First-principles data

AlP(110) contacted by V₃Rh | r2SCAN | interfacial energy 1.00 J/m2
ZnSe(001) contacted by MoSi₂ | r2SCAN with HSE06 band edges (remark: this method failed a lab check: a barrier's change between two contacts on one III–V crystal; this method failed a lab check: a barrier's change between two nitrides or other such compounds on Si or Ge) | electron injection barrier 1.30 eV | hole injection barrier 0.99 eV